First-principles data

Within r2SCAN, the (100) surface of Mg4InSn5 (space group P4/mmm) (ending in Mg4In over 5 Sn and, on the other side, ending in 5 Sn over Mg4In) is found to have an average surface energy of 0.54 J m-2 and an average isotropic surface stress (positive = tensile) of 0.6 N/m.